sapphire (Al₂O₃), iron at an interstitial site (Feᵢ), defect charge -1, electron spin 1/2, point symmetry ~C1
functional: DD-PBE0 on HSE06 geometries
remark: this charge is never the stable one
N↑ − N↓ summed over all Al atoms: -0.21 electrons
N↑ − N↓ summed over all Fe atoms: 1.29 electrons
N↑ − N↓ summed over all O atoms: -0.08 electrons

2H-AlN, aluminum-on-nitrogen antisite defect (AlN), spin-1/2 center with charge -1, near-Cs symmetry
functional: r2SCAN on HSE06 geometries
N↑ − N↓ summed over all Al atoms: 0.73 electrons
N↑ − N↓ summed over all N atoms: 0.27 electrons

wurtzite GaN, aluminum substituting for gallium paired with a gallium monovacancy (AlGa–VGa), spin-3/2 center with charge 0, near-Cs symmetry
functional: DD-PBE0 on HSE06 geometries
N↑ − N↓ summed over all Al atoms: 0.00 electrons
N↑ − N↓ summed over all Ga atoms: -0.04 electrons
N↑ − N↓ summed over all N atoms: 3.04 electrons

diamond cubic Si, aluminum substitutional paired with a gold substitutional (AlSi–AuSi), spin-1/2 center with charge +1, near-Cs symmetry
functional: DFT-HSE06
N↑ − N↓ summed over all Al atoms: 0.01 electrons
N↑ − N↓ summed over all Au atoms: 0.15 electrons
N↑ − N↓ summed over all Si atoms: 0.84 electrons

ordered Hf₀.₅Zr₀.₅O₂ (space group Pc), aluminum substituting for hafnium paired with an oxygen monovacancy (AlHf–VO), polar o-phase, (001) planes stacked Hf/Zr/Hf/Zr, q = +2, spin state S = 1/2, O site with a first shell of 2 Hf + 2 Zr at d_avg = 2.19 Å, local symmetry ~C1
functional: DFT-HSE06
N↑ − N↓ summed over all Al atoms: -0.01 electrons
N↑ − N↓ summed over all Hf atoms: -0.01 electrons
N↑ − N↓ summed over all O atoms: 1.03 electrons
N↑ − N↓ summed over all Zr atoms: -0.01 electrons

hexagonal La₂O₃, aluminum substituting for lanthanum (AlLa), spin-1/2 center with charge +1, near-Cs symmetry
functional: DFT-HSE06
N↑ − N↓ summed over all Al atoms: 0.00 electrons
N↑ − N↓ summed over all La atoms: -0.01 electrons
N↑ − N↓ summed over all O atoms: 1.01 electrons

α-quartz SiO₂, aluminum substituting for silicon paired with arsenic substituting for silicon (AlSi–AsSi), defect charge -1, electron spin 1/2, point symmetry ~C1
functional: PBEsol on HSE06 geometries
remark: this charge is never the stable one
N↑ − N↓ summed over all Al atoms: 0.00 electrons
N↑ − N↓ summed over all As atoms: 0.38 electrons
N↑ − N↓ summed over all O atoms: 0.60 electrons
N↑ − N↓ summed over all Si atoms: 0.02 electrons

monoclinic HfO₂, aluminum substituting for hafnium paired with an oxygen monovacancy (AlHf–VO), charge state +2, total spin 1/2, O site with CN = 3 (avg. O–Hf 2.08 Å), point group ≈ C1
functional: r2SCAN on HSE06 geometries
N↑ − N↓ summed over all Al atoms: -0.01 electrons
N↑ − N↓ summed over all Hf atoms: -0.01 electrons
N↑ − N↓ summed over all O atoms: 1.02 electrons

rutile TiO2 (space group P42/mnm), Al on Ti's site, charge +1, spin 1, about Cs symmetry
functional: DFT-HSE06
N↑ − N↓ summed over all Al atoms: -0.01 electrons
N↑ − N↓ summed over all O atoms: 2.11 electrons
N↑ − N↓ summed over all Ti atoms: -0.09 electrons

beta-Si₃N₄, aluminum substituting for silicon paired with oxygen at an interstitial site (Al_Si–Oᵢ), defect charge 0, electron spin 1/2, point symmetry ~C1
functional: r2SCAN on HSE06 geometries
N↑ − N↓ summed over all Al atoms: 0.00 electrons
N↑ − N↓ summed over all N atoms: 0.57 electrons
N↑ − N↓ summed over all O atoms: 0.42 electrons
N↑ − N↓ summed over all Si atoms: 0.01 electrons

4H-SiC, aluminum substituting for silicon paired with a carbon monovacancy (AlSi–VC), 4H polytype, Si(h) and C(k) sites, q = -2, S = 1/2, symmetry ~Cs
functional: DFT-HSE06
N↑ − N↓ summed over all Al atoms: 0.10 electrons
N↑ − N↓ summed over all C atoms: 0.29 electrons
N↑ − N↓ summed over all Si atoms: 0.61 electrons

sinoite (Si₂N₂O), aluminum substituting for silicon paired with hydrogen at an interstitial site (Al_Si–Hᵢ), defect charge +1, electron spin 1/2, point symmetry ~C1
functional: DFT-HSE06
N↑ − N↓ summed over all Al atoms: 0.00 electrons
N↑ − N↓ summed over all H atoms: 0.00 electrons
N↑ − N↓ summed over all N atoms: 0.93 electrons
N↑ − N↓ summed over all O atoms: 0.08 electrons
N↑ − N↓ summed over all Si atoms: -0.01 electrons

rutile SnO2 (space group P42/mnm), Al on Sn's site next to a vacancy of O, charge +2, spin 1/2, about Cs symmetry
functional: DD-PBE0 on HSE06 geometries
N↑ − N↓ summed over all Al atoms: -0.01 electrons
N↑ − N↓ summed over all O atoms: 1.02 electrons
N↑ − N↓ summed over all Sn atoms: -0.01 electrons

InGaZnO4 (space group P2/m), Al on Ga's site next to a vacancy of Zn, Ga and Zn ordered in rows, charge -1, spin 1/2, about C1 symmetry
functional: r2SCAN on HSE06 geometries
remark: this charge is never the stable one
N↑ − N↓ summed over all Al atoms: 0.00 electrons
N↑ − N↓ summed over all Ga atoms: -0.02 electrons
N↑ − N↓ summed over all In atoms: 0.00 electrons
N↑ − N↓ summed over all O atoms: 1.00 electrons
N↑ − N↓ summed over all Zn atoms: 0.02 electrons